Simulation summary

orthorhombic Bi2Sr2O4BrCl [Amm2] by DFT-PBE => mean separation ⟨d⟩ between chlorine and its 20 closest neighbors 3.768 Å